We ran r2SCAN+rVV10 on monolayer MoSe2 on monolayer WSe2 in the antiparallel AbA CbC configuration (sites listed from the bottom up, capitals for anions, layers strained to match, external perpendicular electric field D/ε_0, positive pointing up, clamped ions) (remark: not checked against measurements) and found that its energy relative to AbA BaB stacking at 2 V/nm is 21.42 meV per unit cell.